Ga3PAs2 (Imm2), (010) surface, 18.0 Å film by DFT-LDA → electron affinity χ 4.22 eV
ordered Hf<sub>0.5</sub>Zr<sub>0.5</sub>O<sub>2</sub> (I4<sub>1</sub>/a, #88), (110) surface plane, t<sub>film</sub> = 7.1 Å by HSE06@PBE → electron affinity χ 1.42 eV